Relaxed structures from a DFT study of interstitial Cu at the Al core of the 30° Shockley partial in AlAs (F-43m)

They can include metastable forms and reference structures, such as a clean host or a free molecule. Learned potentials proposed many of the starting structures, and made any amorphous part.

The defect in the perfect supercell (Al288As288Cu, charge -1), relaxed in r2SCAN:
577
Lattice="20.8685 -19.675 0 20.8685 19.675 0 0 0 16.0646" pbc="T T T"
Al 27.813 -9.852 -0.001
As 23.191 -4.101 -0.002
As 30.12 -4.084 0.006
As 37.101 -4.112 0.014
Al 25.516 -3.285 0
Al 27.832 -0.008 0
Al 34.789 0.014 -0.001
Al 11.598 6.562 0
As 11.605 9.018 0.014
Al 18.546 16.389 0
Al 30.101 -6.619 0.068
Al 32.504 -3.221 0.068
Al 33.429 -6.424 1.667
Al 19.712 -16.393 2.006
As 19.71 -13.934 2.006
As 26.657 -13.948 2.007
Al 15.072 -13.116 2.006
Al 22.028 -13.117 2.006
As 15.071 -10.656 2.005
As 22.025 -10.659 2.007
As 28.966 -10.68 2.004
Al 10.433 -9.837 2.005
Al 17.39 -9.838 2.005
Al 24.344 -9.84 2.007
As 10.434 -7.378 2.004
As 17.388 -7.379 2.005
As 24.333 -7.382 2.01
Al 12.752 -6.559 2.005
Al 19.707 -6.56 2.006
Al 26.649 -6.563 2.014
As 5.798 -4.099 2.005
As 12.754 -4.1 2.005
As 19.71 -4.101 2.005
As 26.666 -4.104 2.012
Al 8.116 -3.28 2.005
Al 15.073 -3.28 2.005
Al 22.03 -3.282 2.005
Al 28.985 -3.281 2.026
Al 35.974 -3.253 2.039
As 1.16 -0.822 2.006
As 8.116 -0.821 2.005
As 15.073 -0.822 2.005
As 22.031 -0.822 2.005
As 28.988 -0.82 2.012
As 35.954 -0.797 2.003
Al 3.476 -0.004 2.005
Al 10.435 0 2.006
Al 17.393 -0.002 2.004
Al 24.352 -0.004 2.006
Al 31.3 0.016 2.014
Al 38.267 0.01 2.003
As 3.475 2.454 2.005
As 10.435 2.456 2.006
As 17.392 2.456 2.003
As 24.349 2.457 2.004
As 31.3 2.473 2.009
As 38.265 2.469 2.006
Al 5.794 3.272 2.006
Al 12.755 3.277 2.005
Al 19.71 3.278 2.003
Al 26.668 3.277 2.005
Al 33.622 3.282 2.006
As 12.755 5.732 2.006
As 19.709 5.737 2.001
As 26.666 5.738 2.003
As 33.621 5.742 2.006
Al 8.107 6.545 2.003
Al 15.074 6.552 2.01
Al 22.027 6.558 2.002
Al 28.983 6.56 2.005
As 15.078 9.001 2.019
As 22.028 9.016 2.001
As 28.983 9.02 2.004
Al 10.42 9.795 2.039
Al 17.387 9.839 1.999
Al 24.345 9.837 2.003
As 17.407 12.295 2.019
As 24.348 12.296 2.003
Al 19.713 13.114 2.01
Al 26.665 13.117 2.004
As 19.714 15.574 2.006
Al 22.028 16.393 2.004
As 31.225 -7.453 2.077
As 33.664 -4.003 2.077
As 13.821 12.36 3.84
As 20.869 -17.218 4.014
Al 23.187 -16.398 4.014
As 16.23 -13.936 4.014
As 23.186 -13.939 4.014
Al 18.549 -13.118 4.014
Al 25.504 -13.118 4.014
As 11.593 -10.656 4.013
As 18.547 -10.659 4.014
As 25.503 -10.66 4.015
Al 13.911 -9.838 4.013
Al 20.866 -9.839 4.015
Al 27.826 -9.838 4.013
As 13.911 -7.378 4.013
As 20.862 -7.38 4.016
As 27.799 -7.379 4.025
Al 9.275 -6.558 4.012
Al 16.23 -6.56 4.013
Al 23.181 -6.561 4.018
As 9.276 -4.099 4.013
As 16.232 -4.101 4.013
As 23.185 -4.101 4.016
As 30.157 -4.11 4.024
As 37.119 -4.11 4.027
Al 4.638 -3.28 4.013
Al 11.594 -3.279 4.013
Al 18.552 -3.282 4.013
Al 25.507 -3.286 4.017
As 4.639 -0.821 4.013
As 11.595 -0.821 4.013
As 18.552 -0.823 4.012
As 25.509 -0.823 4.014
As 32.453 -0.796 4.024
As 39.419 -0.823 4.012
Al 6.957 -0.001 4.014
Al 13.914 -0.001 4.013
Al 20.871 -0.003 4.012
Al 27.83 0 4.017
Al 34.78 -0.003 4.013
As 6.957 2.457 4.014
As 13.915 2.456 4.013
As 20.87 2.457 4.011
As 27.824 2.461 4.015
As 34.78 2.461 4.015
Al 9.276 3.28 4.014
Al 16.234 3.275 4.013
Al 23.189 3.277 4.011
Al 30.142 3.284 4.017
Al 37.099 3.279 4.014
As 9.278 5.736 4.013
As 16.236 5.73 4.013
As 23.188 5.737 4.01
As 30.141 5.744 4.014
Al 11.603 6.553 4.018
Al 18.551 6.559 4.01
Al 25.506 6.557 4.011
Al 32.461 6.559 4.014
As 11.61 9.001 4.027
As 18.55 9.016 4.009
As 25.506 9.017 4.01
Al 20.867 9.835 4.01
Al 27.823 9.839 4.012
Al 13.904 9.907 3.989
As 20.877 12.294 4.013
As 27.825 12.298 4.011
Al 16.161 13.1 3.989
Al 23.19 13.115 4.013
As 23.19 15.575 4.013
Al 18.556 16.387 4.018
Al 20.866 19.672 4.014
Al 30.121 -6.582 4.057
Al 32.475 -3.252 4.057
Al 33.642 -6.574 5.939
Al 19.707 -16.399 6.021
As 19.708 -13.939 6.022
As 26.667 -13.937 6.022
Al 15.07 -13.118 6.022
Al 22.026 -13.119 6.022
As 15.07 -10.658 6.022
As 22.025 -10.66 6.023
As 28.985 -10.657 6.022
Al 10.433 -9.837 6.021
Al 17.389 -9.839 6.022
Al 24.345 -9.84 6.023
As 10.434 -7.378 6.021
As 17.386 -7.38 6.022
As 24.334 -7.381 6.028
As 31.313 -7.38 6.04
Al 12.752 -6.559 6.021
Al 19.705 -6.561 6.023
Al 26.652 -6.559 6.029
As 5.799 -4.099 6.021
As 12.753 -4.1 6.021
As 19.708 -4.102 6.022
As 26.666 -4.1 6.026
As 33.625 -4.11 6.04
Al 8.117 -3.279 6.021
Al 15.072 -3.281 6.021
Al 22.028 -3.282 6.023
Al 28.99 -3.285 6.023
Al 35.938 -3.285 6.018
As 1.161 -0.822 6.022
As 8.117 -0.82 6.022
As 15.074 -0.823 6.021
As 22.029 -0.822 6.021
As 28.983 -0.822 6.025
As 35.939 -0.823 6.021
Al 3.478 -0.001 6.021
Al 10.436 0 6.021
Al 17.393 -0.004 6.021
Al 24.349 -0.003 6.021
Al 31.297 0.011 6.029
Al 38.257 -0.005 6.02
As 3.479 2.458 6.022
As 10.437 2.458 6.022
As 17.394 2.453 6.02
As 24.347 2.457 6.02
As 31.299 2.47 6.028
As 38.258 2.457 6.021
Al 5.798 3.28 6.021
Al 12.757 3.276 6.023
Al 19.711 3.277 6.019
Al 26.666 3.278 6.022
Al 33.621 3.279 6.023
As 12.758 5.731 6.026
As 19.712 5.735 6.017
As 26.665 5.739 6.02
As 33.62 5.74 6.022
Al 8.118 6.56 6.02
Al 15.069 6.573 6.008
Al 22.029 6.556 6.018
Al 28.982 6.562 6.022
As 15.062 9.033 5.992
As 22.03 9.015 6.017
As 28.983 9.021 6.02
Al 10.438 9.839 6.018
Al 17.381 9.843 6.013
Al 24.347 9.837 6.018
As 17.372 12.3 5.992
As 24.352 12.296 6.019
Al 19.693 13.113 6.008
Al 26.667 13.117 6.02
As 19.717 15.573 6.025
Al 22.031 16.393 6.023
As 20.868 -17.218 8.03
Al 23.187 -16.397 8.03
As 16.229 -13.939 8.03
As 23.188 -13.937 8.03
Al 18.548 -13.12 8.03
Al 25.508 -13.116 8.03
As 11.592 -10.657 8.029
As 18.548 -10.66 8.03
As 25.507 -10.658 8.031
Al 13.91 -9.839 8.03
Al 20.867 -9.84 8.031
Al 27.828 -9.835 8.03
As 13.91 -7.379 8.029
As 20.861 -7.38 8.032
As 27.826 -7.376 8.031
Al 9.276 -6.557 8.029
Al 16.228 -6.56 8.03
Al 23.18 -6.561 8.034
Al 30.153 -6.558 8.035
As 9.277 -4.099 8.029
As 16.23 -4.101 8.029
As 23.187 -4.1 8.031
As 30.141 -4.099 8.037
As 37.1 -4.103 8.031
Al 4.64 -3.28 8.029
Al 11.595 -3.279 8.029
Al 18.549 -3.283 8.029
Al 25.51 -3.28 8.032
Al 32.464 -3.29 8.035
As 4.639 -0.82 8.029
As 11.596 -0.821 8.029
As 18.552 -0.824 8.028
As 25.504 -0.82 8.031
As 32.459 -0.823 8.031
As 39.417 -0.823 8.029
Al 6.957 0.001 8.029
Al 13.916 -0.003 8.03
Al 20.871 -0.002 8.029
Al 27.826 -0.005 8.032
Al 34.778 -0.006 8.03
As 6.958 2.46 8.03
As 13.917 2.454 8.03
As 20.87 2.457 8.027
As 27.824 2.458 8.031
As 34.779 2.456 8.03
Al 9.277 3.281 8.029
Al 16.234 3.28 8.024
Al 23.189 3.277 8.028
Al 30.14 3.285 8.033
Al 37.097 3.274 8.03
As 9.277 5.739 8.03
As 16.232 5.739 8.015
As 23.189 5.736 8.026
As 30.14 5.744 8.03
Al 11.598 6.561 8.03
Al 18.55 6.558 8.023
Al 25.506 6.559 8.028
Al 32.46 6.558 8.03
As 11.597 9.017 8.031
As 18.55 9.016 8.017
As 25.507 9.018 8.027
Al 13.918 9.841 8.011
Al 20.867 9.836 8.022
Al 27.823 9.84 8.028
As 13.91 12.298 7.981
As 20.867 12.295 8.015
As 27.827 12.298 8.028
Al 16.228 13.109 8.011
Al 23.185 13.114 8.023
As 23.193 15.574 8.03
Al 18.547 16.39 8.029
Al 20.866 19.671 8.029
Al 19.707 -16.399 10.038
As 19.708 -13.939 10.038
As 26.667 -13.936 10.038
Al 15.07 -13.119 10.038
Al 22.027 -13.118 10.038
As 15.069 -10.659 10.037
As 22.028 -10.659 10.038
As 28.987 -10.656 10.04
Al 10.433 -9.836 10.037
Al 17.388 -9.84 10.038
Al 24.348 -9.839 10.04
As 10.434 -7.377 10.037
As 17.385 -7.381 10.038
As 24.342 -7.38 10.037
As 31.307 -7.378 10.038
Al 12.752 -6.559 10.037
Al 19.703 -6.561 10.038
Al 26.663 -6.559 10.038
Al 33.624 -6.562 9.992
As 5.8 -4.099 10.037
As 12.754 -4.1 10.037
As 19.707 -4.102 10.037
As 26.667 -4.1 10.04
As 33.622 -4.104 10.038
Al 8.117 -3.279 10.037
Al 15.073 -3.281 10.038
Al 22.026 -3.281 10.037
Al 28.99 -3.285 10.049
Al 35.94 -3.287 10.043
As 1.16 -0.821 10.037
As 8.117 -0.82 10.037
As 15.074 -0.823 10.038
As 22.028 -0.822 10.037
As 28.984 -0.823 10.039
As 35.939 -0.825 10.039
Al 3.478 -0.001 10.037
Al 10.436 0.001 10.037
Al 17.393 -0.003 10.035
Al 24.348 -0.002 10.039
Al 31.301 0.001 10.038
Al 38.256 -0.006 10.039
As 3.479 2.459 10.037
As 10.436 2.459 10.037
As 17.393 2.455 10.031
As 24.346 2.458 10.037
As 31.3 2.462 10.037
As 38.258 2.456 10.038
Al 5.798 3.28 10.038
Al 12.756 3.278 10.036
Al 19.711 3.278 10.035
Al 26.665 3.28 10.037
Al 33.621 3.276 10.039
As 12.757 5.734 10.036
As 19.711 5.736 10.031
As 26.664 5.74 10.036
As 33.62 5.737 10.038
Al 8.119 6.561 10.039
Al 15.076 6.554 10.027
Al 22.028 6.557 10.033
Al 28.981 6.563 10.037
As 15.078 9.009 10.017
As 22.029 9.016 10.031
As 28.982 9.022 10.037
Al 10.441 9.839 10.043
Al 17.393 9.834 10.027
Al 24.346 9.837 10.034
As 17.399 12.293 10.017
As 24.349 12.296 10.031
Al 19.713 13.113 10.027
Al 26.666 13.117 10.034
As 19.714 15.574 10.035
Al 22.029 16.394 10.036
As 20.869 -17.218 12.045
Al 23.187 -16.397 12.046
As 16.229 -13.939 12.046
As 23.188 -13.938 12.046
Al 18.548 -13.12 12.046
Al 25.507 -13.116 12.046
As 11.592 -10.656 12.045
As 18.547 -10.66 12.045
As 25.509 -10.657 12.048
Al 13.911 -9.838 12.045
Al 20.866 -9.84 12.045
As 13.911 -7.379 12.046
As 20.862 -7.381 12.044
As 27.819 -7.377 12.045
Al 9.274 -6.558 12.045
Al 16.229 -6.56 12.046
Al 23.181 -6.561 12.044
Al 30.143 -6.571 12.044
As 9.276 -4.099 12.045
As 16.232 -4.101 12.046
As 23.183 -4.101 12.045
As 37.106 -4.106 12.048
Al 4.638 -3.279 12.045
Al 11.595 -3.279 12.045
Al 18.551 -3.281 12.046
Al 25.505 -3.285 12.045
Al 32.472 -3.277 12.044
As 4.639 -0.82 12.045
As 11.595 -0.821 12.045
As 18.551 -0.822 12.045
As 25.508 -0.822 12.045
As 32.457 -0.816 12.044
As 39.418 -0.824 12.047
Al 6.957 0 12.045
Al 13.914 -0.001 12.045
Al 20.871 -0.002 12.046
Al 27.828 0.002 12.044
As 6.958 2.459 12.045
As 13.914 2.456 12.045
As 20.869 2.458 12.044
As 27.823 2.462 12.044
As 34.78 2.454 12.047
Al 9.277 3.281 12.045
Al 16.235 3.273 12.04
Al 23.189 3.278 12.045
Al 30.141 3.284 12.043
Al 37.097 3.275 12.046
As 9.278 5.739 12.047
As 16.237 5.727 12.034
As 23.187 5.737 12.043
As 30.141 5.744 12.043
Al 11.601 6.556 12.046
Al 18.552 6.556 12.039
Al 25.505 6.557 12.044
Al 32.461 6.559 12.045
As 11.601 9.012 12.048
As 18.552 9.015 12.037
As 25.505 9.017 12.043
Al 13.923 9.822 12.026
Al 20.869 9.835 12.039
Al 27.823 9.839 12.044
As 13.935 12.28 11.982
As 20.88 12.294 12.033
As 27.824 12.298 12.044
Al 16.248 13.11 12.026
Al 23.193 13.115 12.039
As 23.19 15.575 12.045
Al 18.553 16.388 12.045
Al 20.866 19.672 12.045
Al 27.833 -9.835 12.051
As 30.149 -4.105 12.059
Al 34.779 -0.011 12.05
As 31.294 -7.404 14.038
Al 26.648 -6.56 14.044
Al 33.708 -6.621 14.034
As 26.66 -4.103 14.05
As 33.642 -4.084 14.038
As 28.985 -0.815 14.049
Al 31.297 0.015 14.043
As 19.709 5.737 14.05
Al 15.076 6.545 14.04
As 15.08 8.995 14.031
As 22.028 9.017 14.05
Al 17.39 9.836 14.047
As 17.413 12.295 14.031
Al 19.721 13.115 14.039
Al 19.709 -16.398 14.053
As 19.708 -13.938 14.054
As 26.665 -13.94 14.054
Al 15.071 -13.116 14.053
Al 22.026 -13.119 14.053
As 15.071 -10.657 14.053
As 22.024 -10.66 14.053
As 28.985 -10.662 14.06
Al 10.433 -9.837 14.053
Al 17.39 -9.838 14.053
Al 24.343 -9.841 14.054
As 10.433 -7.378 14.053
As 17.388 -7.379 14.053
As 24.333 -7.382 14.051
Al 12.752 -6.559 14.053
Al 19.707 -6.56 14.053
As 5.798 -4.099 14.053
As 12.754 -4.1 14.053
As 19.71 -4.101 14.054
Al 8.116 -3.279 14.053
Al 15.073 -3.281 14.054
Al 22.03 -3.282 14.055
Al 28.976 -3.275 14.062
Al 35.959 -3.283 14.063
As 1.161 -0.821 14.053
As 8.117 -0.821 14.053
As 15.073 -0.822 14.053
As 22.03 -0.822 14.054
As 35.944 -0.821 14.06
Al 3.478 -0.001 14.053
Al 10.435 -0.001 14.053
Al 17.393 -0.002 14.053
Al 24.351 -0.004 14.054
Al 38.258 -0.002 14.058
As 3.478 2.457 14.054
As 10.435 2.456 14.053
As 17.392 2.456 14.051
As 24.348 2.457 14.053
As 31.3 2.472 14.05
As 38.26 2.459 14.054
Al 5.797 3.277 14.054
Al 12.754 3.278 14.054
Al 19.71 3.278 14.051
Al 26.667 3.277 14.055
Al 33.621 3.282 14.053
As 12.754 5.733 14.055
As 26.665 5.738 14.053
As 33.621 5.742 14.052
Al 8.116 6.557 14.058
Al 22.027 6.558 14.051
Al 28.982 6.56 14.053
As 28.983 9.02 14.052
Al 10.443 9.819 14.063
Al 24.345 9.837 14.051
As 24.348 12.296 14.051
Al 26.665 13.117 14.052
As 19.713 15.575 14.055
Al 22.028 16.394 14.054
Cu 32.216 -5.566 15.621
As 14.012 12.225 16.02
As 20.868 -17.219 16.062
Al 23.185 -16.4 16.062
As 16.232 -13.932 16.062
As 23.183 -13.942 16.062
Al 18.55 -13.116 16.062
Al 25.502 -13.123 16.062
As 11.593 -10.656 16.061
As 18.549 -10.657 16.062
As 25.495 -10.667 16.062
Al 13.911 -9.838 16.061
Al 20.869 -9.838 16.062
As 13.911 -7.378 16.061
As 20.864 -7.379 16.062
As 27.775 -7.394 16.057
Al 9.274 -6.558 16.061
Al 16.23 -6.56 16.062
Al 23.184 -6.561 16.063
As 9.276 -4.099 16.061
As 16.232 -4.101 16.062
Al 4.638 -3.28 16.061
Al 11.594 -3.279 16.062
Al 18.551 -3.281 16.062
As 4.638 -0.821 16.061
As 11.595 -0.821 16.062
As 18.552 -0.823 16.061
As 25.51 -0.824 16.062
As 32.459 -0.769 16.057
As 39.421 -0.824 16.062
Al 6.956 -0.001 16.061
Al 13.914 -0.001 16.061
Al 20.872 -0.002 16.061
As 6.957 2.457 16.062
As 13.915 2.456 16.061
As 20.87 2.457 16.06
As 27.826 2.456 16.062
As 34.785 2.472 16.062
Al 9.277 3.278 16.062
Al 16.233 3.279 16.06
Al 23.189 3.277 16.061
Al 30.143 3.283 16.062
Al 37.103 3.283 16.062
As 9.278 5.734 16.063
As 16.23 5.735 16.058
As 23.188 5.737 16.059
As 30.142 5.743 16.061
Al 18.548 6.558 16.058
Al 25.506 6.558 16.06
Al 32.461 6.558 16.061
As 18.55 9.016 16.056
As 25.506 9.017 16.059
Al 13.95 9.796 16.059
Al 20.866 9.838 16.057
Al 27.823 9.838 16.06
As 20.869 12.297 16.058
As 27.825 12.297 16.06
Al 16.281 13.092 16.059
Al 23.186 13.114 16.059
As 23.19 15.574 16.061
Al 20.868 19.67 16.061
